## Co5PdGe3 [Amm2]
SCAN+rVV10 results
remark: doubtful: it includes the strain energy of another functional's geometry
ΔEf: -0.16 eV atom⁻¹